When a Zn atom (bonded to 5 O at 1.96 to 2.30 Å) in a-InGaZnO4 (cooling rate 3 K/ps) (defect-free, quenched sample 5) is calculated with HSE06 on r2SCAN geometries (remark: such values missed their lab check; a learned potential made the glass; the sign means little, as η is near 1), the nuclear quadrupole coupling constant C_Q of ⁶⁷Zn is -21.0 MHz. When a Zn atom (bonded to 5 O; to 4 O without the defect; 3.95 Å from the defect) at interstitial H (charge +1; as a hydroxyl; nearest metals Zn at 2.3 Å, Zn at 2.4 Å, Ga at 2.5 Å, In at 2.9 Å and In at 2.9 Å) in amorphous mixed oxide of indium, gallium and zinc in the atomic proportions 2:1:3 is calculated with LAK on r2SCAN geometries (remark: such values missed their lab check; a learned potential made the glass), the nuclear quadrupole coupling constant C_Q of ⁶⁷Zn is -9.7 MHz. We ran DFT-r2SCAN on a Zn atom (neighbours O at 1.88, 1.92 and 1.95 Å; H at 1.67 Å; nearest metal Zn at 2.96 Å; 1.67 Å from the defect) at interstitial H (charge -1; as H on metal; nearest metals Zn at 1.7 Å, In at 1.8 Å, In at 3.1 Å, Zn at 3.1 Å and In at 3.3 Å) in non-crystalline In-Zn oxide of metal composition In:Zn = 1:1 (remark: such values missed their lab check; a learned potential made the glass; usually not the lowest form at this charge; includes a lasting rearrangement of the glass) and found that its nuclear quadrupole coupling constant C_Q of ⁶⁷Zn is 15.1 MHz and its ηQ is 0.24. When a Zn atom (bonded to 4 O at 1.92 to 2.10 Å) in amorphous In-Ga-Zn oxide (In:Ga:Zn = 5:1:3) (defect-free, quenched sample 3) is calculated with DFT-r2SCAN (remark: such values missed their lab check; a learned potential made the glass), the nuclear quadrupole coupling constant C_Q of ⁶⁷Zn is -23.5 MHz and the ηQ is 0.68. We ran LAK on r2SCAN geometries on a Zn atom (bonded to 4 O; 3.59 Å from the defect) at an O vacancy holding one H (charge +1; as H on metal; the missing O was bonded to 1 In, 1 Ga and 1 Zn; nearest metals Ga at 1.8 Å, In at 2.0 Å, Zn at 2.8 Å, In at 3.4 Å and Zn at 3.7 Å) in amorphous mixed oxide of indium, gallium and zinc in the atomic proportions 5:1:6 (remark: such values missed their lab check; a learned potential made the glass; the sign means little, as η is near 1) and found that its nuclear quadrupole coupling constant C_Q of ⁶⁷Zn is 18.6 MHz. When a Zn atom (bonded to 4 O at 1.89 to 2.08 Å) in amorphous mixed oxide of indium, gallium and zinc in the atomic proportions 4:1:1 (defect-free, quenched sample 3) is calculated with DFT-r2SCAN (remark: such values missed their lab check; a learned potential made the glass), the nuclear quadrupole coupling constant C_Q of ⁶⁷Zn is 34.0 MHz and the ηQ is 0.48. When a Zn atom (bonded to 5 O; to 4 O without the defect; 3.95 Å from the defect) at an O vacancy holding one H (charge -1; as H on metal; the missing O was bonded to 1 In, 1 Ga and 1 Zn; nearest metals Ga at 2.1 Å, Zn at 2.3 Å, Zn at 3.1 Å, In at 3.4 Å and Zn at 3.5 Å) in amorphous mixed oxide of indium, gallium and zinc in the atomic proportions 1:3:6 is calculated with DFT-r2SCAN (remark: such values missed their lab check; a learned potential made the glass; it may ionize in a larger cell; metals trap two of the electrons, and in HSE06 such forms are almost never as stable as charge +1), the nuclear quadrupole coupling constant C_Q of ⁶⁷Zn is -19.8 MHz and the ηQ is 0.13. We ran HSE06 on r2SCAN geometries on a Zn atom (bonded to 4 O; 2.45 Å from the defect) at an O vacancy holding one H (charge +1; as H on metal; the missing O was bonded to 2 Ga and 2 Zn; nearest metals Ga at 1.7 Å, Zn at 2.5 Å, Zn at 2.7 Å, Zn at 3.4 Å and Ga at 3.6 Å) in non-crystalline Ga-Zn oxide of metal composition Ga:Zn = 1:2 (remark: such values missed their lab check; a learned potential made the glass; includes a lasting rearrangement of the glass) and found that its nuclear quadrupole coupling constant C_Q of ⁶⁷Zn is 23.7 MHz. When a Zn atom (bonded to 4 O; 3.83 Å from the defect) at an O vacancy holding one H (charge -1; as H on metal; the missing O was bonded to 1 In and 3 Zn; nearest metals Zn at 1.5 Å, Zn at 1.8 Å, In at 2.0 Å, Zn at 2.5 Å and Zn at 3.1 Å) in amorphous In-Zn oxide (In:Zn = 1:3) is calculated with HSE06 on r2SCAN geometries (remark: such values missed their lab check; a learned potential made the glass; it may ionize in a larger cell; metals trap two of the electrons, and in HSE06 such forms are almost never as stable as charge +1), the nuclear quadrupole coupling constant C_Q of ⁶⁷Zn is 15.4 MHz. When a Zn atom (bonded to 5 O; 3.31 Å from the defect) at interstitial H (charge -1; as a hydroxyl; nearest metals Zn at 2.3 Å, In at 2.6 Å, Ga at 2.7 Å, In at 2.8 Å and Ga at 2.8 Å) in amorphous mixed oxide of indium, gallium and zinc in the atomic proportions 1:1:4 is calculated with LAK on r2SCAN geometries (remark: such values missed their lab check; a learned potential made the glass; it may ionize in a larger cell; metals trap two of the electrons, and in HSE06 such forms are almost never as stable as charge +1), the nuclear quadrupole coupling constant C_Q of ⁶⁷Zn is -17.2 MHz. When a Zn atom (bonded to 4 O at 1.92 to 2.05 Å) in non-crystalline In-Zn oxide of metal composition In:Zn = 5:1 (defect-free, quenched sample 1) is calculated with r2SCAN with semicore states (remark: such values missed their lab check; a learned potential made the glass), the nuclear quadrupole coupling constant C_Q of ⁶⁷Zn is 21.7 MHz. We ran HSE06 on r2SCAN geometries on a Zn atom (bonded to 5 O; to 4 O without the defect; 2.58 Å from the defect) at interstitial H (charge -1; as a hydroxyl; nearest metals Zn at 2.3 Å, Ga at 2.5 Å, Zn at 2.6 Å, In at 2.8 Å and Zn at 2.9 Å) in amorphous mixed oxide of indium, gallium and zinc in the atomic proportions 4:2:3 (remark: such values missed their lab check; a learned potential made the glass; it may ionize in a larger cell; metals trap two of the electrons, and in HSE06 such forms are almost never as stable as charge +1; includes a lasting rearrangement of the glass) and found that its nuclear quadrupole coupling constant C_Q of ⁶⁷Zn is 9.3 MHz. We ran DFT-r2SCAN on a Zn atom (bonded to 4 O; 2.46 Å from the defect) at interstitial H (charge -1; as a hydroxyl; nearest metals Zn at 2.5 Å, Ga at 2.9 Å, In at 2.9 Å, Ga at 2.9 Å and In at 3.0 Å) in amorphous mixed oxide of indium, gallium and zinc in the atomic proportions 3:1:2 (remark: such values missed their lab check; a learned potential made the glass; it may ionize in a larger cell; metals trap two of the electrons, and in HSE06 such forms are almost never as stable as charge +1) and found that its nuclear quadrupole coupling constant C_Q of ⁶⁷Zn is 24.4 MHz and its ηQ is 0.77. We ran DFT-r2SCAN on a Zn atom (bonded to 3 O; 3.97 Å from the defect) at an O vacancy (charge 0; the missing O was bonded to 1 Ga and 3 Zn; nearest metals Ga at 1.6 Å, Zn at 1.8 Å, Zn at 2.5 Å, Zn at 2.7 Å and Ga at 3.6 Å) in non-crystalline Ga-Zn oxide of metal composition Ga:Zn = 1:1 (remark: such values missed their lab check; a learned potential made the glass) and found that its nuclear quadrupole coupling constant C_Q of ⁶⁷Zn is 55.6 MHz and its ηQ is 0.31. When a Zn atom (bonded to 4 O; 3.63 Å from the defect) at an O vacancy holding two H (charge 0; as two H on metals; the missing O was bonded to 2 Ga and 1 Zn; nearest metals Ga at 1.7 Å, Zn at 1.9 Å, Ga at 2.9 Å, Zn at 3.4 Å and Zn at 3.6 Å) in non-crystalline Ga-Zn oxide of metal composition Ga:Zn = 1:5 is calculated with HSE06 on r2SCAN geometries (remark: such values missed their lab check; a learned potential made the glass; includes a lasting rearrangement of the glass), the nuclear quadrupole coupling constant C_Q of ⁶⁷Zn is 35.8 MHz. When a Zn atom (bonded to 4 O; 3.92 Å from the defect) at an O vacancy (charge 0; the missing O was bonded to 4 Zn; nearest metals Zn at 1.4 Å, Zn at 1.7 Å, Zn at 2.1 Å, Zn at 2.5 Å and Zn at 3.6 Å) in non-crystalline In-Zn oxide of metal composition In:Zn = 1:5 is calculated with HSE06 on r2SCAN geometries (remark: such values missed their lab check; a learned potential made the glass), the nuclear quadrupole coupling constant C_Q of ⁶⁷Zn is -24.4 MHz. We ran LAK on r2SCAN geometries on a Zn atom (bonded to 4 O; 2.45 Å from the defect) at an O vacancy (charge +2; the missing O was bonded to 3 In and 1 Zn; nearest metals In at 2.4 Å, Zn at 2.5 Å, In at 2.6 Å, In at 2.6 Å and In at 3.4 Å) in amorphous mixed oxide of indium, gallium and zinc in the atomic proportions 2:1:1 (remark: such values missed their lab check; a learned potential made the glass) and found that its nuclear quadrupole coupling constant C_Q of ⁶⁷Zn is 21.3 MHz. We ran DFT-r2SCAN on a Zn atom (bonded to 4 O at 1.92 to 1.98 Å) in amorphous In-Ga-Zn oxide (In:Ga:Zn = 2:2:1) (defect-free, quenched sample 1) (remark: such values missed their lab check; a learned potential made the glass) and found that its nuclear quadrupole coupling constant C_Q of ⁶⁷Zn is 13.5 MHz and its ηQ is 0.58. When a Zn atom (neighbours O at 1.91, 1.94 and 2.00 Å; H at 1.71 Å; nearest metal Ga at 2.86 Å; 1.71 Å from the defect) at an O vacancy holding two H (charge +2; as one H on metal and a hydroxyl; the missing O was bonded to 1 Ga and 3 Zn; nearest metals Zn at 1.8 Å, Zn at 1.9 Å, Zn at 2.1 Å, Ga at 2.4 Å and In at 3.4 Å) in amorphous mixed oxide of indium, gallium and zinc in the atomic proportions 1:2:1 is calculated with DFT-r2SCAN (remark: such values missed their lab check; a learned potential made the glass), the nuclear quadrupole coupling constant C_Q of ⁶⁷Zn is -17.1 MHz and the ηQ is 0.78. When a Zn atom (bonded to 4 O at 1.91 to 2.07 Å) in amorphous mixed oxide of indium, gallium and zinc in the atomic proportions 2:3:1 (defect-free, quenched sample 1) is calculated with HSE06 on r2SCAN geometries (remark: such values missed their lab check; a learned potential made the glass), the nuclear quadrupole coupling constant C_Q of ⁶⁷Zn is -27.7 MHz. When a Zn atom (bonded to 4 O; 2.52 Å from the defect) at interstitial H (charge -1; as a hydroxyl; nearest metals Zn at 2.4 Å, Zn at 2.5 Å, In at 2.6 Å, In at 2.6 Å and In at 2.8 Å) in non-crystalline In-Zn oxide of metal composition In:Zn = 1:2 is calculated with LAK on r2SCAN geometries (remark: such values missed their lab check; a learned potential made the glass; it may ionize in a larger cell; metals trap two of the electrons, and in HSE06 such forms are almost never as stable as charge +1; includes a lasting rearrangement of the glass; the sign means little, as η is near 1), the nuclear quadrupole coupling constant C_Q of ⁶⁷Zn is 13.3 MHz. We ran DFT-r2SCAN on a Zn atom (neighbours O at 1.87, 1.89 and 1.94 Å; nearest metal Ga at 2.94 Å; 2.23 Å from the defect) at interstitial H (charge +1; as a hydroxyl; nearest metals Zn at 2.2 Å, Zn at 2.5 Å, In at 2.6 Å, In at 2.8 Å and In at 2.8 Å) in amorphous In-Ga-Zn oxide (In:Ga:Zn = 1:1:2) (remark: such values missed their lab check; a learned potential made the glass) and found that its nuclear quadrupole coupling constant C_Q of ⁶⁷Zn is 50.0 MHz and its ηQ is 0.35. When a Zn atom (bonded to 4 O and 1 H; to 4 O without the defect; 2.19 Å from the defect) at interstitial H (charge -1; as H on metal; nearest metals In at 1.8 Å, Zn at 2.2 Å, Zn at 2.9 Å, Zn at 2.9 Å and Ga at 3.1 Å) in amorphous mixed oxide of indium, gallium and zinc in the atomic proportions 1:3:2 is calculated with LAK on r2SCAN geometries (remark: such values missed their lab check; a learned potential made the glass; usually not the lowest form at this charge; includes a lasting rearrangement of the glass), the nuclear quadrupole coupling constant C_Q of ⁶⁷Zn is 40.5 MHz.